Task: estimate the r2SCAN meta-GGA result for Hf3VC4 (space group Pm-3m).
Answer: formation energy -0.87 eV/atom

Q: What does r2SCAN meta-GGA give for ZrAuCd2 (space group P4/mmm)?
A: The formation energy is -0.23 eV/atom.

Q: What does PET-OMat-S (machine-learned potential) give for HfVNi2Ge4 (space group P4mm)?
A: The formation energy is -0.35 eV/atom.

Q: What does DFT (PBEsol) give for Nb5C2N3 (space group P-6m2)?
A: The formation energy is -0.92 eV/atom.

Task: estimate the PET-MAD-S 1.6 (machine-learned potential) result for Na2ThBr2I4 (space group C2/m).
Answer: formation energy -1.74 eV/atom

Q: What does PET-OMat-S (machine-learned potential) give for Ag2GeTe3 (space group Cmc21)?
A: The formation energy is -0.09 eV/atom.

Task: estimate the SOGGA result for YZn2Ga (space group Amm2) (remark: doubtful: it includes the strain energy of another functional's geometry).
Answer: formation energy -0.47 eV/atom

Q: What does DFT (PBEsol) give for Ta2MnRu (space group Fm-3m)?
A: The formation energy is -0.26 eV/atom.